Crystal, Space group, Theory, Atomic volume [Å³/atom]
RbCuHfS3, Cmcm, r2SCAN, 22.4
Pt₃Si₂, #11, r2SCAN, 15.0